Task: estimate the PET-MAD-S 1.6 (machine-learned potential) result for Na6NBi (space group P-6m2, hexagonal).
Answer: formation energy per atom -0.01 eV per atom

Q: What does PET-OMat-S (machine-learned potential) give for a 2D sheet of tungsten disulphide (remark: without LO-TO splitting)?
A: The highest optical phonon frequency at Γ is 426 cm⁻¹.

Task: estimate the PBE+D3(BJ) result for Ti2Pt3Se10 (space group P-3m1, trigonal).
Answer: a 3.675 Å, length of lattice vector c 26.38 Å, calculated density 7.917 g/cm³ and mean nearest-neighbour distance 2.535 Å

Q: What does HSE06@PBE give for LaYAl2O6 (space group R32, rhombohedral) (ε_biax = -1.6% in the (0001) plane)?
A: The calculated minimum direct energy gap is 6.600 eV.

Task: estimate the rVV10 result for CoNi (space group R-3m, rhombohedral).
Answer: atomic volume 11.0 A^3/atom

Task: estimate the PBEsol result for MgCd2S2Se (space group P3m1).
Answer: formation energy per atom -0.84 eV per atom

Q: What does PBE give for a sheet of HfSnSe2Te2 (-0.5% biaxial strain in its plane) (remark: doubtful)?
A: The electron work function is 5.22 eV.

Task: estimate the PBE result for AuAlSbCl (space group R3m, rhombohedral) (at 1.5 gigapascals).
Answer: atomic volume 24.2 A^3/atom